Calculated properties

| Crystal | Case | Theory | Remark | Infrared intensity (per cell, field normal to the surface) [km/mol] |
|---|---|---|---|---|
| low-cristobalite SiO₂(101) (single-silanol coverage: 4.9 nm⁻²) | band of the Si-O stretch of OH bonded to Si (mixed with the bend of OH bonded to Si; motion of the slab's own bonds; 8 modes per cell) at the reacting site before the step O-H* + HfI4 → O-HfI3* + HI, 1.6 nm² surface cell | PBEsol | not checked against measurements | 510 |